amorphous In-Ga mixed oxide with a molar In-to-Ga ratio of 3:1, O atom (bonded to 3 In and 1 Ga; 3.93 Å from the defect) at an O vacancy holding one H (charge +1; as H on metal; the missing O was bonded to 3 In and 1 Ga; nearest metals In at 2.0 Å, In at 2.1 Å, Ga at 2.1 Å, In at 2.7 Å and Ga at 3.7 Å) by HSE06 on r2SCAN geometries (remark: such values missed their lab check; a learned potential made the glass) -> quadrupole coupling C_Q of ¹⁷O -2.39 MHz
CH3-precovered Ir(211) (6.4 CH3 per nm²) with adsorbed IrF6, lateral cell area: 1.09 nm² by optB88-vdW//rev-vdW-DF2 (remark: the same calculation in rev-vdW-DF2 missed its lab check on clean surfaces; an adsorbed state may be short-lived; it binds differently on the clean surface) -> change in adsorption energy from the clean surface (positive if weaker) 0.35 eV
diamond-cubic Ge (Fd-3m), Bi–vacancy pair (E center), at the measured lattice, charge 0, spin 1/2, about Cs symmetry, nucleus: Ge with 4 Ge at 2.45 to 2.48 Å, 4.2 Å from the atom with the most spin, mean of 2 alike by PBEsol on HSE06 geometries (remark: probably depends on the cell's size; sensitive to the k-mesh; rough, as it's sensitive to the k-mesh; the isotropic part lacks core polarization) -> isotropic ⁷³Ge hyperfine coupling a -2.86 MHz, axial ⁷³Ge hyperfine coupling b (A∥ = a + 2b) -1.11 MHz
amorphous Ga-Zn mixed oxide with a molar Ga-to-Zn ratio of 1:1, O atom (bonded to 1 Ga and 3 Zn; 3.87 Å from the defect) at an O vacancy holding one H (charge +1; as H on metal; the missing O was bonded to 2 Ga and 1 Zn; nearest metals Ga at 1.5 Å, Ga at 2.1 Å, Zn at 2.3 Å, Ga at 3.3 Å and Ga at 3.4 Å) by r²SCAN (remark: such values missed their lab check; a learned potential made the glass; the sign means little, as η is near 1) -> quadrupole coupling C_Q of ¹⁷O -2.77 MHz, field-gradient asymmetry η 0.99
single interstitial W atom in a-Si2N2O, +1 charge state, Fermi level at the middle of the gap, averaged over supercells using the most stable site in each by PBEsol on r2SCAN geometries (remark: not checked against measurements; a learned potential made the glass; the guest binds to a flaw of the glass in some cells; this method may prefer other sites) -> solution energy (against bulk W) 4.11 eV, solution energy (against a free W atom) -5.03 eV
ordered Hf0.5Zr0.5O2 (Pc), Ti-on-Hf substitution adjacent to a Ga-on-Hf substitution, polar orthorhombic phase, Hf and Zr in alternate (001) planes, charge 0, spin 1/2, about C1 symmetry, nucleus: Hf with 7 O at 2.10 to 2.28 Å, 3.5 Å from the atom with the most spin by DD-PBE0 on HSE06 geometries (remark: a lower, rearranged state exists) -> net spin on the atom (in its Voronoi cell) -0.003 electrons
substitutional Zn at a lattice site 5.2 Å below the ferromagnetic Ni(100) surface by RPBE on rescaled rev-vdW-DF2 geometries (remark: the same calculation in rev-vdW-DF2 missed its lab check on pure metals) -> substitution energy (Zn taken from solid Zn, Ni returned to ferromagnetic solid Ni) -0.40 eV
zinc-blende ZnSe, vacancy on the Se sublattice adjacent to a Li-on-Zn substitution, charge -1, C3v symmetry, local vibrational mode: the only one, 2-fold degenerate by r²SCAN (remark: the structure may be metastable in r2SCAN) -> harmonic wavenumber 377 cm-1, harmonic wavenumber (64-site cell, one k-point) 387 cm-1, harmonic wavenumber (⁶Li in place of ⁷Li at the defect's Li) 405 cm-1
ferroelectric orthorhombic HfO2, O self-interstitial adjacent to a Si-on-Hf substitution, charge +2, at a 3-fold site of O, C1 symmetry, atom: the defect's O with the longer distance to its nearest O, with 1 O, 1 Si and 2 Hf as neighbours by r²SCAN -> on-site force constant (stiffest axis, with all other atoms held) 24.9 eV/Å², on-site force constant (middle axis, with all other atoms held) 20.5 eV/Å², on-site force constant (softest axis, with all other atoms held) 8.64 eV/Å²
Rh–ring bond cleavage in adsorbed Rh(cyclo[C(CH2)CHCHCHCH]) on Rh(100), giving Rh* and cyclo[C(CH2)CHCHCHCH]* by harmonic transition-state theory on rev-vdW-DF2 (remark: this method missed its lab check on barriers) -> log10 of the backward rate constant in s⁻¹ (300 °C, per site at unit coverages) 6.1
C (Fd-3m), Al on C's site next to interstitial C, charge 0, spin 1/2, about C1 symmetry, nucleus: Al with 5 C at 1.79 to 2.24 Å, part of the defect, 4.11 Å from the atom with the most spin by PBEsol on HSE06 geometries -> quadrupole coupling eQVzz/h of ²⁷Al 25.9 MHz, net spin on the atom (in its Voronoi cell) 0.004 electrons
alpha-Al2O3 (R-3c), Hf on Al's site next to N on O's site, charge -1, spin 1/2, about C1 symmetry, nucleus: Al with 6 O at 1.85 to 2.00 Å, 3.46 Å from the atom with the most spin by r2SCAN on HSE06 geometries -> quadrupole coupling eQVzz/h of ²⁷Al -5.87 MHz, net spin on the atom (in its Voronoi cell) 0.004 electrons
bare Si(111) reconstructed 2×2 with adatoms and rest atoms, surface Si atom (bonded to 4 Si; 1.0 Å below the adsorbate-free surface's top heavy atom) beside reacted AlMe2Cl (split into CH3AlCl (on Si) and CH3 (on Si)), areal coverage of 0.65 per square nanometer by HSE06 ΔSCF on r2SCAN+rVV10 geometries (remark: its lab check passed, but had no case like this; the real surface's full reconstruction is left out; other products may be lower) -> core-level Si 2p3/2 binding energy (from the vacuum level of the adsorbate-free surface, calibrated to one measured line) 104.55 eV, core-level Si 2p3/2 binding-energy shift (relative to the substrate's own line) 0.45 eV
bare bixbyite In2O3(111), C atom (bonded to 2 H, O and C) of intact adsorbed EtOH, coverage 0.56 per nm² by r2SCAN+rVV10 -> bond length C-H 1.09 Å, bond length C-O 1.44 Å, bond length C-C 1.51 Å, height above the adsorbate-free surface's top heavy atom 2.2 Å
the gas-phase dissociative ionization e⁻ + Cr(CO)4(PF3) → Cr(CO)3(PF3)⁺ + CO + 2 e⁻ by ωB97M-V//ωB97X-D3(BJ) (remark: not checked against measurements; far from the other functionals; a ground state's spin is unsure) -> thermochemical threshold energy at 0 K 7.91 eV
intermediate species in the vapor-phase ligand exchange of Ti(CH3)Cl3 with AlI3 producing Ti(CH3)Cl2I and AlClI2, singlet state, old and new bonds both present by ωB97X-D3(BJ) -> Al-Cl distance (bond that the reaction forms) 2.21 Å, Al-Cl Mayer bond order (bond that the reaction forms) 0.78
Si substituting for Mo at the (103)[010] symmetric tilt grain boundary in C11b MoSi2, one antisite atom per 0.99 nm² by GGA-PBEsol (remark: not checked against measurements) -> segregation energy from a substitutional site in bulk MoSi2 (negative if bound) (most stable site) -0.89 eV
Ge–O bond cleavage by HCl in the germanium silicate cluster model GeF3-OSi(OH)3 in aqueous solution, 3 additional explicit water molecules, 1 M preassociated etchant, associative pathway by ωB97M-V/C-PCM//B3LYP-D4 (remark: this method missed its lab check; in ωB97M-V/SMD it lies below a neighboring minimum, so is no barrier from that side) -> Gibbs energy of the third transition state relative to the separated reactants (H transfer, 25 °C) -32.1 kJ/mol, Gibbs energy of the fourth transition state relative to the separated reactants (H transfer, 25 °C) -24.7 kJ/mol
the gas-phase ligand exchange Pt(CH3)2(CO)2 + SiCl(CH3)3 → Pt(CH3)Cl(CO)2 + Si(CH3)4 by transition-state theory with Eckart tunneling on PW6B95-D3(BJ)//ωB97X-D3(BJ) (remark: not checked against measurements) -> log10 of the rate constant in cm³ molecule⁻¹ s⁻¹ (100 °C, high-pressure limit) -43.7, log10 of the rate constant in cm³ molecule⁻¹ s⁻¹ (200 °C, high-pressure limit) -37.8, log10 of the rate constant in cm³ molecule⁻¹ s⁻¹ (300 °C, high-pressure limit) -33.9, log10 of the rate constant in cm³ molecule⁻¹ s⁻¹ (400 °C, high-pressure limit) -31.1
cubic Y2O3 (Ia-3), N-on-O substitution adjacent to a Ge-on-Y substitution, charge +3, C1 symmetry, local vibrational mode: the highest of 2, mainly a stretch of O-N by RPBE at r2SCAN's lattice (remark: its lab check passed, but had no case like this) -> harmonic wavenumber 1062 cm-1
amorphous In-Ga-Zn oxide (In:Ga:Zn = 2:3:1), O atom (neighbours Ga at 1.92 Å (which has 3 O), Zn at 1.93 Å (4 O), In at 2.17 Å (6 O), In at 2.50 Å (4 O); 2.44 Å from the defect) at an O vacancy holding one H (charge -1; as H on metal; the missing O was bonded to 2 In and 2 Ga; nearest metals In at 1.6 Å, In at 2.1 Å, Ga at 2.2 Å, Ga at 2.3 Å and Zn at 3.4 Å) by r²SCAN (remark: such values missed their lab check; a learned potential made the glass; metals trap two of the electrons, and in HSE06 such forms are almost never as stable as charge +1) -> quadrupole coupling C_Q of ¹⁷O -2.65 MHz, field-gradient asymmetry η 0.83
InAs (F-43m), relaxed [100] tensile loading at a fixed hydrostatic pressure of −2 GPa, stress and strain measured from equilibrium at that pressure by r²SCAN -> true tensile stress (at 15% tensile strain) 8.51 GPa, true tensile stress (at 17.5% tensile strain) 9.84 GPa, true tensile stress (at 20% tensile strain) 11.0 GPa, true tensile stress (at 22.5% tensile strain) 12.0 GPa, true tensile stress (at 25% tensile strain) 12.8 GPa, true tensile stress (at 27.5% tensile strain) 13.4 GPa
bare Cu(111), C atom (bonded to 3 H and O; one of 4 alike) of intact adsorbed Si(OMe)4, coverage 1.14 per nm² by r2SCAN ΔSCF on r2SCAN+rVV10 geometries (remark: not checked against measurements; the hole is probably overscreened in this small cell) -> core-level C 1s binding-energy shift (relative to C bonded to 3 H and O in gaseous Si(OMe)4, after adding the adsorbate-free surface's work function) -0.40 eV, final-state (screening) part of the C 1s shift (relative to C bonded to 3 H and O in gaseous Si(OMe)4, after adding the adsorbate-free surface's work function) -1.69 eV
bare Cu2O (111) substrate, surface O atom (bonded to 3 Cu, and to Si of the adsorbate; level with the adsorbate-free surface's top heavy atom) beside reacted SiMe3Cl (split into C3H9Si (on Cu and O) and Cl (on Cu)), areal coverage of 0.81 per square nanometer by PBEsol ΔSCF on r2SCAN+rVV10 geometries (remark: its lab check passed, but had no case like this; another termination may be more stable; the surface is metastable, as it has a lower form; includes a rearrangement of the slab; other products may be lower) -> core-level O 1s binding energy (from the vacuum level of the adsorbate-free surface, calibrated to one measured line) 537.09 eV, core-level O 1s binding-energy shift (relative to the substrate's own line) 1.08 eV
amorphous In-Ga-Zn oxide (In:Ga:Zn = 4:1:1), O atom (neighbours Ga at 1.83 Å (which has 4 O), In at 2.06 Å (5 O), In at 2.11 Å (5 O); 2.66 Å from the defect) at an O vacancy (charge +2; the missing O was bonded to 2 In and 1 Ga; nearest metals In at 2.3 Å, Ga at 2.6 Å, In at 2.8 Å, Zn at 3.0 Å and In at 3.8 Å) by r²SCAN (remark: such values missed their lab check; a learned potential made the glass) -> quadrupole coupling C_Q of ¹⁷O 5.41 MHz, field-gradient asymmetry η 0.25
rocksalt-structured Al0.75Sc0.25N with 4.17% of its cation sites taken by Zn and 4.17% by Zr, unstressed, disorder represented by a single Al32Sc12Zr2Zn2N48 quasirandom cell by r2SCAN+rVV10 (remark: this method missed its lab check) -> energy relative to the wurtzite phase 153.8 meV per formula unit
amorphous mixed oxide of indium, gallium and zinc in the atomic proportions 3:1:1, O atom (bonded to 3 In and 1 Zn at 2.02 to 2.33 Å), no defects, quench #5 by r²SCAN (remark: such values missed their lab check; a learned potential made the glass) -> quadrupole coupling C_Q of ¹⁷O 4.86 MHz, field-gradient asymmetry η 0.13
wurtzite ZnO, Na-on-Zn substitution adjacent to a Cu-on-Zn substitution, charge -1, spin 1/2, about Cs symmetry, nucleus: O with 3 Zn at 1.95 to 1.97 Å and 1 Cu at 2.00 Å, 2.0 Å from the atom with the most spin, mean of 2 alike by HSE -> isotropic ¹⁷O hyperfine coupling a -18.4 MHz, axial ¹⁷O hyperfine coupling b (A∥ = a + 2b) -7.67 MHz, quadrupole coupling eQVzz/h of ¹⁷O -0.50 MHz, field-gradient asymmetry η 0.84, net spin on the atom (in its Voronoi cell) 0.039 electrons, net s spin on the atom (in its PAW sphere) 0.002 electrons
CuPd (Pm-3m), sheared along [1-11] on (110), cell otherwise free to relax by GGA-PBEsol (remark: not checked against measurements; so low a stress is rough, and there may be a later peak; in r2SCAN an instability sets in before the peak) -> engineering shear strain at the peak stress 8.8 %
solid AlF3 (R-3c), etch reaction AlF3(s) + 2 CF3COOH(g) → AlF(CF3COO)2(g) + 2 HF(g) by HSE06-D3(BJ)//r2SCAN+rVV10 (remark: only r2SCAN+rVV10 has a lab check's verdict) -> overall reaction energy per atom removed 3.06 eV
atomic H on acac-precovered Mo(110) (2.3 acac/nm²), 1.75 nm² cell, acac: acetylacetonate by rev-vdW-DF2 (remark: this method missed its lab check on clean surfaces; the layer has a lower arrangement that the search missed; the clean surface's cell may differ in width) -> change in adsorption energy from the clean surface (positive if weaker) 0.04 eV
bare Nb(110) following sulfur adsorption, 1.1 × 10¹⁴ cm⁻² S added, A = 0.92 nm² per surface cell by r2SCAN+rVV10 (remark: this method missed its lab check on level shifts) -> work function 4.78 eV, change in work function from the unmodified surface 0.09 eV